r2SCAN meta-GGA predicts that TlAgHfSeS2 [P2_1/m, monoclinic] has a quadrupole coupling size (Hf) of 729 MHz, a highest NQR line (Hf) of 148 MHz, a field gradient Vzz (Se) of 15.3 ×10²¹ V/m² and a field gradient's asymmetry (Se) of 0.28.
r²SCAN+rVV10 predicts that C10H17Cl3CuN4O [P-1, triclinic] has a quadrupole coupling size (O) of 8.51 MHz and a highest NQR line (O) of 2.33 MHz.